{"formula": "reaction in which Br₂ in water oxidizes the gallium–arsenic bond of the GaAs model cluster GaCl₂(H₂O)-AsH₂", "case": "3 additional explicit water molecules, 1 M etchant, stepwise oxidation", "xc": "r²SCAN-D4/SMD//B3LYP-D4", "remark": "this method missed its lab check; includes the metal's uptake of water; the metal may hold too few waters", "Gibbs energy of the intermediate relative to the separated reactants (with the bond whole and no new group other than water on the metal after the oxidant has split, 25 °C) [kJ/mol]": -160.6}
{"formula": "aqueous cleavage of the Si-O bond of Si-OH at a corner of the cube Si8O12, whose other corners bear H (a cluster model of SiO2) by water (helped by H3PO4)", "case": "3 additional explicit water molecules, 1 M etchant, associative mechanism", "xc": "r²SCAN-D4/SMD//B3LYP-D4", "remark": "this method missed its lab check; a structure keeps a stray imaginary mode", "Gibbs free energy of the intermediate (adduct) relative to the separated reactants at 25 °C [kJ/mol]": 59.6}
{"formula": "SiH₂(OH)-SnH₃ + HO₂⁻ reaction in aqueous solution (Si–Sn bond oxidation, SiGeSn cluster model)", "case": "3 additional explicit water molecules, 1 M etchant, stepwise oxidation", "xc": "PBE0-D3(BJ)/SMD//B3LYP-D4", "remark": "this method missed its lab check", "Gibbs free energy of the intermediate (adduct) relative to the separated reactants at 25 °C [kJ/mol]": -13.4, "Gibbs free energy of TS2 (Sn–O bond formation, Si–Sn and O–O bond cleavage, H transfer) relative to the separated reactants at 25 °C [kJ/mol]": 2.8}